Cu₂GeS₃ [Imm2, no. 44], As(S) (next to 3 Cu and 1 Ge), site fraction 1/15; r2SCAN; average DOS within approximately ±0.4 eV of the Fermi level: 0.196 states/eV per atom
Ag5Cu2Al7 [P-6m2], Hg substituting for Al (site 4 of 4), 14.3% Hg; HSE06 (remark: doubtful: differences from other cells or methods may come from unequal k-meshes, smearings or other settings); average DOS within approximately ±0.4 eV of the Fermi level: 0.232 states/eV per atom